PET-OMat-S (machine-learned potential) run on Y4PdPtN4 [Cmmm] finished: shear modulus (Hill average) = 81.02 GPa, Young's modulus (Hill average) = 205.0 GPa, Poisson's ratio (Hill average) = 0.265, longitudinal speed of sound in a polycrystal = 5.700 km/s, transverse speed of sound in a polycrystal = 3.222 km/s, elastic Debye temperature = 430.9 K
HSE run on PtFeBaP2 [No. 22], uniaxial strain ε = -4.5% along [110] (remark: doubtful: it relaxed to a cell whose proportions differ from the given one's by over 8%) finished: magnetic moment = 0.00 μB/atom
r²SCAN run on CrRbTe2O8 [No. 147] finished: volume = 16.8 Å³/atom
revTPSS run on NbSiC2 [P3m1] (remark: doubtful: it includes the strain energy of another functional's geometry) finished: formation energy = 0.04 eV/atom
r2SCAN+D3(BJ) run on PtSnTi2Te8 [No. 10] finished: density = 6.883 g/cm³, mean distance to the nearest neighbour = 2.760 Å, lattice constant a = 7.019 Å, lattice constant b = 3.889 Å, lattice constant c = 12.64 Å, β of the conventional cell = 90.89 °
PET-OMat-S (machine-learned potential) run on YPd2Sn2 [P4/nmm] finished: volume = 22.0 Å³/atom
GGA-PBEsol run on LaLuO3 (lanthanum lutetium oxide) [No. 62], biaxial ε∥ = -1.2%, (100) plane finished: electron effective mass = 1.83 m_e
r2SCAN+rVV10 run on Sc6SeTe8 [No. 156] finished: volume = 29.5 Å³/atom
HSE06+D3(BJ) run on Nb2MoSe6 [C2/m] finished: volume = 20.2 Å³/atom
PET-OMat-S (machine-learned potential) run on U2OsC2 [I4/mmm] finished: lowest optical phonon at the zone centre (negative if imaginary) = 99.05 cm⁻¹
r2SCAN+rVV10 run on C8H12S4 [No. 2], at 0.5 GPa finished: computed smallest direct gap = 1.728 eV
PET-MAD-S 1.6 (machine-learned potential) run on MoPt4 [I4/m], +2.4% biaxial strain in the (001) plane finished: volume = 15.5 Å³/atom